Calculations on RuH(PF3)2(ads) → Ru(PF3)2(ads) + H(ads) on RuAl(110) with mixed Al/Ru termination with harmonic transition-state theory on r2SCAN+rVV10//rev-vdW-DF2 (remark: the same calculation in rev-vdW-DF2 missed its lab check on barriers; a pose with a barely broken bond is lower; the saddle has no imaginary mode on a rigid slab; the slab's lower magnetic state isn't used) yield a log10 of the backward rate constant in s⁻¹ (300 °C, per site at unit coverages) of 9.6.

Calculations on an O vacancy in alpha-quartz GeO2 in No. 152 (total magnetic moment 0 μB for q = +2 and 1 μB for q = +1) with DFT-HSE06 (remark: one charge is never the lowest (negative U); from an extrapolated curve; such values missed their lab check) yield a relaxation energy (charge +1, from the geometry of charge +2) of 4.29 eV.

With r2SCAN+rVV10, we obtain for the band of the bend of CH bonded to two C and Ru (mixed with the C-C stretch of CH bonded to two C and Ru; the 4th highest in wavenumber of 6 such; 2 modes per cell) at the reacting site after the step RuCp2 → Ru(C5H5)* + C5H5* on bare Ir(111) (1.0 nm² cell) (remark: such values missed their lab check in r2SCAN+rVV10; the product may have lower forms) a harmonic wavenumber of the band's lowest mode of 1013 cm-1 and a harmonic wavenumber of the band's highest mode of 1024 cm-1.

Calculations on Si-site Mg in 4H-SiC (4H polytype, charge +1, C3v symmetry, local vibrational mode: the 3rd highest of 3, mostly of atoms other than the defect's Mg, in a phonon gap) with PBEsol at r2SCAN's lattice (remark: its lab check passed, but had no case like this) yield a harmonic wavenumber of 633 cm-1.

Calculations on gaseous GaMe2(CH2Ph) (name: (benzyl)dimethylgallium) with G0W0@ωB97X-D3(BJ)//ωB97X-D3(BJ) (remark: not checked against measurements) yield a binding energy of occupied level 20 (counted from the highest, with levels of like energy grouped) of 25.2 eV, a binding energy of occupied level 21 (counted from the highest, with levels of like energy grouped) of 25.3 eV and a binding energy of occupied level 22 (counted from the highest, with levels of like energy grouped) of 26.3 eV.

Calculations on an O atom (bonded to 3 Ga; 2.16 Å from the defect) at an O vacancy (charge +2; the missing O was bonded to 1 In and 2 Ga; nearest metals Ga at 1.7 Å, Ga at 2.0 Å, In at 2.5 Å, Ga at 3.0 Å and Ga at 3.0 Å) in amorphous indium-gallium oxide (1:2 In:Ga) with HSE06 on r2SCAN geometries (remark: such values missed their lab check; a learned potential made the glass) yield a quadrupole coupling C_Q of ¹⁷O of 5.69 MHz.

Calculations on the gas-phase dissociative ionization e⁻ + Nb(SiMe3)Cl4 → Nb(SiMe3)Cl3⁺ + Cl + 2 e⁻ with PBE0-D3(BJ)//ωB97X-D3(BJ) (remark: not checked against measurements; a ground state's spin is unsure) yield a thermochemical threshold energy at 0 K of 10.48 eV.

Calculations on NH3-assisted aqueous H2O2 oxidation of Si-H in the Si(OSiH3)2(SiH3)-H model cluster of native silicon oxide (3 additional explicit water molecules, 1 M preassociated etchant, stepwise oxidation) with ωB97M-V/SMD//B3LYP-D4 (remark: this method missed its lab check; probably too high, as this functional overestimates saddles with a long O-O bond) yield a Gibbs energy of the second transition state relative to the separated reactants (H-O forms, Si-H breaks, O-O breaks and H transfer, 25 °C) of 82.8 kJ/mol.

With DD-r2SCAN, we obtain for Hf-site Y complexed with Hf-site W in monoclinic HfO2 (lowest-energy structure taken separately for each charge) (remark: not checked against measurements) a transition level above valence band (0/-1) of 4.05 eV, a pressure coefficient of the transition level's height above the valence band (0/-1) of 21 meV/GPa and a pressure coefficient of the transition level's depth below the conduction band (0/-1) of -14 meV/GPa.

Calculations on an O atom (bonded to 3 In; 3.66 Å from the defect) at an O vacancy holding one H (charge -1; as H on metal; the missing O was bonded to 2 In and 2 Zn; nearest metals Zn at 1.9 Å, In at 2.2 Å, In at 2.3 Å, Zn at 2.3 Å and Zn at 3.0 Å) in amorphous multicomponent oxide with In, Ga and Zn cations in a mole ratio of 3:1:1 with DFT-r2SCAN (remark: such values missed their lab check; a learned potential made the glass; it may ionize in a larger cell; metals trap two of the electrons, and in HSE06 such forms are almost never as stable as charge +1) yield a quadrupole coupling C_Q of ¹⁷O of 5.68 MHz and a field-gradient asymmetry η of 0.48.

With HSE06 on r2SCAN geometries, we obtain for an O atom (bonded to 1 In, 2 Ga and 1 Zn; 2.97 Å from the defect) at an O vacancy (charge +2; the missing O was bonded to 1 In, 1 Ga and 1 Zn; nearest metals Zn at 2.4 Å, Ga at 2.8 Å, In at 2.9 Å, Ga at 3.1 Å and Ga at 3.2 Å) in amorphous multicomponent oxide with In, Ga and Zn cations in a mole ratio of 1:2:1 (remark: such values missed their lab check; a learned potential made the glass; the sign means little, as η is near 1) a quadrupole coupling C_Q of ¹⁷O of -2.68 MHz.

Calculations on the band of the bend of OH bonded to three La (the 2nd highest in wavenumber of 3 such; one mode per cell) at the reacting site before the step O-HfCl3* + H2O → O-HfCl2(OH)* + HCl (earlier: HfCl4 binds at O-H and loses Cl as HCl) on hydroxyl-terminated hexagonal La2O3(0001) with a surface OH density of 10.0 nm⁻² (cell area 1.2 nm²) with rev-vdW-DF2 (remark: not checked against measurements; one of several forms of this termination; less sure, as it couples to atoms that were held) yield an infrared intensity (per cell, field normal to the surface) of 23 km/mol.